Computed values

compound & symmetry & method & remark & energy relative to the composition-weighted average of WSiC$_{2}$ and WTiC$_{2}$ in their P3m1 forms [meV/atom] \\
\hline
W$_{3}$Ti$_{2}$SiC$_{6}$ & No. 189 & rSCAN & doubtful: it includes the strain energy of another functional's geometry & 50.98 \\